Computed values

gas-phase reaction TaF4(NEtMe) → TaF3(NEtMe) + F; a collision-limit estimate on CCSD(T)//PBE0-D3(BJ) (remark: not checked against measurements); log10 of an upper bound on the high-pressure rate constant in s⁻¹ (200 °C) -48.3; log10 of an upper bound on the high-pressure rate constant in s⁻¹ (300 °C) -36.9; log10 of an upper bound on the high-pressure rate constant in s⁻¹ (400 °C) -28.9
gas-phase reaction TaCl4(NEt2) → TaCl4 + NEt2; a collision-limit estimate on r2SCAN-D4//PBE0-D3(BJ) (remark: not checked against measurements); log10 of an upper bound on the high-pressure rate constant in s⁻¹ (200 °C) -12.5; log10 of an upper bound on the high-pressure rate constant in s⁻¹ (300 °C) -6.8; log10 of an upper bound on the high-pressure rate constant in s⁻¹ (400 °C) -2.9
gas-phase reaction MoPhCl5 → MoCl5 + Ph; a collision-limit estimate on ωB97M-V//PBE0-D3(BJ) (remark: not checked against measurements; unsure, as CCSD(T) disagrees); log10 of an upper bound on the high-pressure rate constant in s⁻¹ (200 °C) 12.3
gas-phase reaction Mo(PF3)4 → Mo(PF3)3 + PF3; a collision-limit estimate on ωB97M-V//PBE0-D3(BJ) (remark: not checked against measurements); log10 of an upper bound on the high-pressure rate constant in s⁻¹ (200 °C) 3.3; log10 of an upper bound on the high-pressure rate constant in s⁻¹ (300 °C) 6.0; log10 of an upper bound on the high-pressure rate constant in s⁻¹ (400 °C) 7.9
the gas-phase reaction In(MeCp)3 → In(MeCp)2 + MeCp; a collision-limit estimate on CCSD(T)//PBE0-D3(BJ) (remark: not checked against measurements; a species has a lower, rearranged form); log10 of an upper bound on the high-pressure rate constant in s⁻¹ (200 °C) -1.2; log10 of an upper bound on the high-pressure rate constant in s⁻¹ (300 °C) 2.8; log10 of an upper bound on the high-pressure rate constant in s⁻¹ (400 °C) 5.6
gas-phase reaction AlMe2(OAc) → AlMe2 + OAc; a collision-limit estimate on r2SCAN-D4//PBE0-D3(BJ) (remark: not checked against measurements); log10 of an upper bound on the high-pressure rate constant in s⁻¹ (200 °C) -40.4; log10 of an upper bound on the high-pressure rate constant in s⁻¹ (300 °C) -30.0; log10 of an upper bound on the high-pressure rate constant in s⁻¹ (400 °C) -22.6
gas-phase reaction Mo(NtBu)2(StBu)2 → Mo(NtBu)2(StBu) + StBu; a collision-limit estimate on r2SCAN-D4//PBE0-D3(BJ) (remark: not checked against measurements); log10 of an upper bound on the high-pressure rate constant in s⁻¹ (200 °C) -16.1; log10 of an upper bound on the high-pressure rate constant in s⁻¹ (300 °C) -9.6; log10 of an upper bound on the high-pressure rate constant in s⁻¹ (400 °C) -5.0
gas-phase reaction [CuF]2 → 2 CuF; a collision-limit estimate on CCSD(T)//PBE0-D3(BJ) (remark: not checked against measurements; a large T1 diagnostic); log10 of an upper bound on the high-pressure rate constant in s⁻¹ (200 °C) -5.6; log10 of an upper bound on the high-pressure rate constant in s⁻¹ (300 °C) -1.8; log10 of an upper bound on the high-pressure rate constant in s⁻¹ (400 °C) 0.8
the gas-phase reaction YCl3(py) → YCl3 + pyridine, py: pyridine; a collision-limit estimate on ωB97M(2)//PBE0-D3(BJ) (remark: not checked against measurements); log10 of an upper bound on the high-pressure rate constant in s⁻¹ (200 °C) -0.1; log10 of an upper bound on the high-pressure rate constant in s⁻¹ (300 °C) 3.1; log10 of an upper bound on the high-pressure rate constant in s⁻¹ (400 °C) 5.3
gas-phase reaction Si(nBu)(OMe)3 → Si(OMe)3 + nBu; a collision-limit estimate on ωB97M(2)//PBE0-D3(BJ) (remark: not checked against measurements); log10 of an upper bound on the high-pressure rate constant in s⁻¹ (200 °C) -23.3; log10 of an upper bound on the high-pressure rate constant in s⁻¹ (300 °C) -15.6; log10 of an upper bound on the high-pressure rate constant in s⁻¹ (400 °C) -10.2
gas-phase reaction GeF3Cl → GeF2Cl + F; a collision-limit estimate on CCSD(T)//PBE0-D3(BJ) (remark: not checked against measurements); log10 of an upper bound on the high-pressure rate constant in s⁻¹ (200 °C) -39.4; log10 of an upper bound on the high-pressure rate constant in s⁻¹ (300 °C) -29.4; log10 of an upper bound on the high-pressure rate constant in s⁻¹ (400 °C) -22.4
gas-phase reaction MoCl3(NMe2)2 → MoCl2(NMe2)2 + Cl; a collision-limit estimate on PBE0-D3(BJ) (remark: not checked against measurements; a ground state's spin is unsure); log10 of an upper bound on the high-pressure rate constant in s⁻¹ (200 °C) -15.2; log10 of an upper bound on the high-pressure rate constant in s⁻¹ (300 °C) -9.8; log10 of an upper bound on the high-pressure rate constant in s⁻¹ (400 °C) -6.0
gas-phase reaction SiMe(NH2)3 → SiMe(NH2)2 + NH2; a collision-limit estimate on CCSD(T)//PBE0-D3(BJ) (remark: not checked against measurements); log10 of an upper bound on the high-pressure rate constant in s⁻¹ (200 °C) -32.0; log10 of an upper bound on the high-pressure rate constant in s⁻¹ (300 °C) -23.1; log10 of an upper bound on the high-pressure rate constant in s⁻¹ (400 °C) -16.8
the gas-phase reaction In(nBu)Cl2 → InCl2 + nBu; a collision-limit estimate on CCSD(T)//PBE0-D3(BJ) (remark: not checked against measurements); log10 of an upper bound on the high-pressure rate constant in s⁻¹ (200 °C) -8.6; log10 of an upper bound on the high-pressure rate constant in s⁻¹ (300 °C) -3.6; log10 of an upper bound on the high-pressure rate constant in s⁻¹ (400 °C) -0.1
gas-phase reaction Zr(MeCp)(OiPr)3 → Zr(MeCp)(OiPr)2 + OiPr; a collision-limit estimate on ωB97M-V//PBE0-D3(BJ) (remark: not checked against measurements); log10 of an upper bound on the high-pressure rate constant in s⁻¹ (200 °C) -30.2; log10 of an upper bound on the high-pressure rate constant in s⁻¹ (300 °C) -21.4; log10 of an upper bound on the high-pressure rate constant in s⁻¹ (400 °C) -15.3
gas-phase reaction NbOF3 → NbOF2 + F; a collision-limit estimate on CCSD(T)//PBE0-D3(BJ) (remark: not checked against measurements); log10 of an upper bound on the high-pressure rate constant in s⁻¹ (200 °C) -48.0; log10 of an upper bound on the high-pressure rate constant in s⁻¹ (300 °C) -36.5; log10 of an upper bound on the high-pressure rate constant in s⁻¹ (400 °C) -28.5
gas-phase reaction Al(NMe2)2(OiPr) → Al(NMe2)2 + OiPr; a collision-limit estimate on CCSD(T)//PBE0-D3(BJ) (remark: not checked against measurements); log10 of an upper bound on the high-pressure rate constant in s⁻¹ (200 °C) -34.5; log10 of an upper bound on the high-pressure rate constant in s⁻¹ (300 °C) -25.0; log10 of an upper bound on the high-pressure rate constant in s⁻¹ (400 °C) -18.3
the gas-phase reaction SiH2(AsH3) → SiH2 + AsH3; a collision-limit estimate on ωB97M(2)//PBE0-D3(BJ) (remark: not checked against measurements; a species has a lower, rearranged form); log10 of an upper bound on the high-pressure rate constant in s⁻¹ (200 °C) 8.2; log10 of an upper bound on the high-pressure rate constant in s⁻¹ (300 °C) 9.7; log10 of an upper bound on the high-pressure rate constant in s⁻¹ (400 °C) 10.6
gas-phase reaction Zn(SMe)2 → Zn(SMe) + SMe; a collision-limit estimate on r2SCAN-D4//PBE0-D3(BJ) (remark: not checked against measurements); log10 of an upper bound on the high-pressure rate constant in s⁻¹ (200 °C) -15.6; log10 of an upper bound on the high-pressure rate constant in s⁻¹ (300 °C) -9.6; log10 of an upper bound on the high-pressure rate constant in s⁻¹ (400 °C) -5.4
gas-phase reaction LaCp2(OtBu) → LaCp2 + OtBu; a collision-limit estimate on PBE0-D3(BJ) (remark: not checked against measurements); log10 of an upper bound on the high-pressure rate constant in s⁻¹ (200 °C) -32.9; log10 of an upper bound on the high-pressure rate constant in s⁻¹ (300 °C) -24.0; log10 of an upper bound on the high-pressure rate constant in s⁻¹ (400 °C) -17.8
gas-phase reaction Pd(PF3)3 → Pd(PF3)2 + PF3; a collision-limit estimate on ωB97M-V//PBE0-D3(BJ) (remark: not checked against measurements); log10 of an upper bound on the high-pressure rate constant in s⁻¹ (200 °C) 7.5; log10 of an upper bound on the high-pressure rate constant in s⁻¹ (300 °C) 9.3; log10 of an upper bound on the high-pressure rate constant in s⁻¹ (400 °C) 10.6
the gas-phase reaction SnMe2(OMe)2 → SnMe(OMe)2 + Me; a collision-limit estimate on r2SCAN-D4//PBE0-D3(BJ) (remark: not checked against measurements); log10 of an upper bound on the high-pressure rate constant in s⁻¹ (200 °C) -9.1; log10 of an upper bound on the high-pressure rate constant in s⁻¹ (300 °C) -4.2; log10 of an upper bound on the high-pressure rate constant in s⁻¹ (400 °C) -0.8
gas-phase reaction GeH3(SMe) → GeH3 + SMe; a collision-limit estimate on r2SCAN-D4//PBE0-D3(BJ) (remark: not checked against measurements); log10 of an upper bound on the high-pressure rate constant in s⁻¹ (200 °C) -14.6; log10 of an upper bound on the high-pressure rate constant in s⁻¹ (300 °C) -8.9; log10 of an upper bound on the high-pressure rate constant in s⁻¹ (400 °C) -5.0
gas-phase reaction CHCl3 → CCl3 + H; a collision-limit estimate on CCSD(T)//PBE0-D3(BJ) (remark: not checked against measurements); log10 of an upper bound on the high-pressure rate constant in s⁻¹ (200 °C) -26.3; log10 of an upper bound on the high-pressure rate constant in s⁻¹ (300 °C) -18.7; log10 of an upper bound on the high-pressure rate constant in s⁻¹ (400 °C) -13.4
gas-phase reaction TiF3Cl → TiF3 + Cl; a collision-limit estimate on PBE0-D3(BJ) (remark: not checked against measurements); log10 of an upper bound on the high-pressure rate constant in s⁻¹ (200 °C) -26.2; log10 of an upper bound on the high-pressure rate constant in s⁻¹ (300 °C) -18.7; log10 of an upper bound on the high-pressure rate constant in s⁻¹ (400 °C) -13.5
gas-phase reaction [Zr(nPr)4]2 → 2 Zr(nPr)4; a collision-limit estimate on ωB97M-V//PBE0-D3(BJ) (remark: not checked against measurements; at the collision or kT/h limit); log10 of an upper bound on the high-pressure rate constant in s⁻¹ (200 °C) 13.0
gas-phase reaction HfCl2(NMe2)2 → HfCl(NMe2)2 + Cl; a collision-limit estimate on ωB97M-V//PBE0-D3(BJ) (remark: not checked against measurements); log10 of an upper bound on the high-pressure rate constant in s⁻¹ (200 °C) -42.0; log10 of an upper bound on the high-pressure rate constant in s⁻¹ (300 °C) -31.8; log10 of an upper bound on the high-pressure rate constant in s⁻¹ (400 °C) -24.6
gas-phase reaction Co(CO)2(NO)(NMe3) → Co(CO)2(NO) + NMe3; a collision-limit estimate on ωB97M-V//PBE0-D3(BJ) (remark: not checked against measurements; spin-contaminated); log10 of an upper bound on the high-pressure rate constant in s⁻¹ (200 °C) 7.5; log10 of an upper bound on the high-pressure rate constant in s⁻¹ (300 °C) 9.6; log10 of an upper bound on the high-pressure rate constant in s⁻¹ (400 °C) 11.0
gas-phase reaction [Sn(NEt2)2]2 → 2 Sn(NEt2)2; a collision-limit estimate on ωB97M-V//PBE0-D3(BJ) (remark: not checked against measurements); log10 of an upper bound on the high-pressure rate constant in s⁻¹ (200 °C) 6.0; log10 of an upper bound on the high-pressure rate constant in s⁻¹ (300 °C) 8.6; log10 of an upper bound on the high-pressure rate constant in s⁻¹ (400 °C) 10.3
gas-phase reaction SiH2Br2 → SiH2Br + Br; a collision-limit estimate on ωB97M-V//PBE0-D3(BJ) (remark: not checked against measurements); log10 of an upper bound on the high-pressure rate constant in s⁻¹ (200 °C) -25.0; log10 of an upper bound on the high-pressure rate constant in s⁻¹ (300 °C) -17.7; log10 of an upper bound on the high-pressure rate constant in s⁻¹ (400 °C) -12.5
gas-phase reaction W(PF3)4 → W(PF3)3 + PF3; a collision-limit estimate on r2SCAN-D4//PBE0-D3(BJ) (remark: not checked against measurements); log10 of an upper bound on the high-pressure rate constant in s⁻¹ (200 °C) -1.4; log10 of an upper bound on the high-pressure rate constant in s⁻¹ (300 °C) 2.2; log10 of an upper bound on the high-pressure rate constant in s⁻¹ (400 °C) 4.6
the gas-phase reaction TeMeEt → TeMe + Et; a collision-limit estimate on ωB97M-V//PBE0-D3(BJ) (remark: not checked against measurements; spin-orbit coupling is treated only roughly); log10 of an upper bound on the high-pressure rate constant in s⁻¹ (200 °C) -4.2; log10 of an upper bound on the high-pressure rate constant in s⁻¹ (300 °C) -0.2; log10 of an upper bound on the high-pressure rate constant in s⁻¹ (400 °C) 2.6